Simulation summary

| Compound | Symmetry | System | Theory | Result |
|---|---|---|---|---|
| monoclinic Au7Ga2In2 | C2/m | P = 15 GPa | HSE | density of states within about 0.4 eV of the Fermi level 0.233 states/eV per atom |
| UTcC2 | Pnma | - | optB86b-vdW | density of states within about 0.4 eV of the Fermi level 1.257 states/eV per atom |
| tetragonal BFe2Ni | I-4 | +3% uniaxial strain parallel to [100] | HSE | density of states within about 0.4 eV of the Fermi level 0.320 states/eV per atom; spin polarisation near the Fermi level -36.03 %; largest spin moment on one atom 3.165 μB |
| monoclinic Mo2Nb2TaW6 | Cm | biaxially strained by -1% in the (100) plane | GGA-PBEsol | density of states within about 0.4 eV of the Fermi level 0.443 states/eV per atom; energy relative to the unstrained cell 4.761 meV/atom; mean in-plane stress, positive in tension -4.894 GPa |
| TiSn3SSe7 | Pm | - | rev-vdW-DF2 | density of states within about 0.4 eV of the Fermi level 0.315 states/eV per atom |
| trigonal Se8Te2W5 | P3m1 | - | HSE12 | density of states within about 0.4 eV of the Fermi level 0.259 states/eV per atom |
| Fe2Mn | C2/m | +3% uniaxial strain along [010] | r²SCAN | density of states within about 0.4 eV of the Fermi level 0.912 states/eV per atom; largest spin moment on one atom 2.329 μB |
| orthorhombic AgCuIr2Ni12 | Cmmm | - | GGA-PBEsol | density of states within about 0.4 eV of the Fermi level 1.546 states/eV per atom; spin polarisation near the Fermi level -33.42 %; largest spin moment on one atom 0.563 μB |